Computed values

## RuV2NbO8 (Cm), +2.25% uniaxial strain along [001]
PBEsol results
density of states within about 0.4 eV of the Fermi energy: 0.354 states/eV per atom
near-E$_{F}$ spin polarization: 39.52 %
largest local magnetic moment (spin contribution): 0.735 Bohr magnetons
strain energy per atom: 2.953 meV per atom
uniaxial stress (tension positive): 3.713 GPa

## SnMn$_{3}$P (R-3m, rhombohedral)
PBE results
density of states within about 0.4 eV of the Fermi energy: 0.582 states/eV per atom
largest local magnetic moment (spin contribution): 2.671 Bohr magnetons

## CdS (P-6m2)
PBE+D3(BJ)+SOC results
remark: doubtful
density of states within about 0.4 eV of the Fermi energy: 0.176 states/eV per atom

## Zr$_{3}$VS$_{2}$Se$_{6}$ (Pm, monoclinic)
PBE results
density of states within about 0.4 eV of the Fermi energy: 0.352 states/eV per atom
near-E$_{F}$ spin polarization: 59.82 %
largest local magnetic moment (spin contribution): 1.553 Bohr magnetons

## Ni$_{3}$CoSi$_{8}$ (Pm-3m, cubic)
r2SCAN results
remark: doubtful
density of states within about 0.4 eV of the Fermi energy: 0.156 states/eV per atom

## ordered CrW$_{0.5}$Mo$_{0.5}$N$_{2}$ (P-3m1, trigonal), 18% unlike-species pairs, P3m1 ordering
LDA results
density of states within about 0.4 eV of the Fermi energy: 0.630 states/eV per atom

## FePt2Mn (Pmmm), -2% uniaxial strain along [010]
PBEsol results
density of states within about 0.4 eV of the Fermi energy: 0.678 states/eV per atom
largest local magnetic moment (spin contribution): 3.398 Bohr magnetons
strain energy per atom: 3.455 meV per atom
uniaxial stress (tension positive): -3.949 GPa

## HfWSTe$_{3}$ (P-3m1, trigonal), fixed WMoSTe$_{3}$ cell
rev-vdW-DF2 results
density of states within about 0.4 eV of the Fermi energy: 0.486 states/eV per atom

## CoRhAs (Pnma, orthorhombic), +3.6% axial strain along [010] at fixed cross-section
PBE results
density of states within about 0.4 eV of the Fermi energy: 0.855 states/eV per atom
near-E$_{F}$ spin polarization: -27.79 %
largest local magnetic moment (spin contribution): 0.458 Bohr magnetons
uniaxial stress (tension positive): 9.001 GPa

## RuPbO$_{4}$ (P-42$_{1}$m, tetragonal), under biaxial strain of -3% in the (100) plane, other dimensions fixed
PBE results
remark: doubtful: the average over energy may be far from the value at the Fermi level itself, and can even change the other way
density of states within about 0.4 eV of the Fermi energy: 0.413 states/eV per atom

## AlMo$_{2}$Zr$_{3}$N$_{6}$ (P3m1, trigonal)
PBEsol results
density of states within about 0.4 eV of the Fermi energy: 0.354 states/eV per atom

## ReSTe (P3m1)
PBE results
density of states within about 0.4 eV of the Fermi energy: 0.707 states/eV per atom

## Mo$_{3}$RuSi$_{8}$ (Cmmm, orthorhombic), +2% axial strain along [010] at fixed cross-section
r2SCAN results
density of states within about 0.4 eV of the Fermi energy: 0.325 states/eV per atom

## VLi$_{8}$O$_{6}$ (R-3, rhombohedral)
PBE results
remark: doubtful
density of states within about 0.4 eV of the Fermi energy: 0.234 states/eV per atom
near-E$_{F}$ spin polarization: 99.28 %

## Co$_{7}$Pt$_{2}$Fe$_{2}$Mn (Pmm2, orthorhombic), +3% [100]/[010] shear strain
PBE results
density of states within about 0.4 eV of the Fermi energy: 1.114 states/eV per atom
near-E$_{F}$ spin polarization: -47.25 %
largest local magnetic moment (spin contribution): 3.294 Bohr magnetons
strain energy per atom: 4.063 meV per atom
shearing stress (τ): 3.472 GPa

## TiTaNbAl9 (Fmm2), +4.5% shear strain between [001] and [010]
r2SCAN results
density of states within about 0.4 eV of the Fermi energy: 0.254 states/eV per atom
strain energy per atom: 11.18 meV per atom
shearing stress (τ): 5.107 GPa

## ordered GeS$_{0.6}$Se$_{1.4}$ (Cm, monoclinic)
PBE+D3(BJ) results
density of states within about 0.4 eV of the Fermi energy: 0.235 states/eV per atom

## Co3NiSi8 (Cmmm), at 15 GPa
PBE results
density of states within about 0.4 eV of the Fermi energy: 0.235 states/eV per atom

## WReTe4 (Pm)
r2SCAN+rVV10 results
density of states within about 0.4 eV of the Fermi energy: 0.360 states/eV per atom

## Ta$_{5}$NbC$_{6}$ (P-3m1, trigonal)
PBEsol results
density of states within about 0.4 eV of the Fermi energy: 0.320 states/eV per atom

## Mo$_{3}$NbSSe$_{7}$ (P3m1, trigonal)
GFN1-xTB (tight binding) results
density of states within about 0.4 eV of the Fermi energy: 0.294 states/eV per atom

## zeta phase Zn$_{13}$Fe, +1.5% (001) biaxial strain
r2SCAN+rVV10 results
density of states within about 0.4 eV of the Fermi energy: 0.282 states/eV per atom

## Rh$_{3}$OsB$_{8}$ (Amm2, orthorhombic), under biaxial strain of -2.4% in the (001) plane, other dimensions fixed
r2SCAN results
density of states within about 0.4 eV of the Fermi energy: 0.386 states/eV per atom

## Al$_{3}$In$_{2}$CuO$_{8}$ (Cm, monoclinic), -0.8% (001) biaxial strain
LDA results
density of states within about 0.4 eV of the Fermi energy: 0.112 states/eV per atom
largest local magnetic moment (spin contribution): 0.048 Bohr magnetons